Computed values

At the r2SCAN level, P replacing Si at the (114)[1-10] STGB in C11b MoSi<sub>2</sub> (solute swapped for a Si atom 0.7 Å from the plane of the boundary, one per 0.81 nm² of boundary area) (remark: not checked against measurements) shows a segregation energy relative to a substitutional site in bulk MoSi<sub>2</sub> (negative = favorable segregation) of -0.27 eV.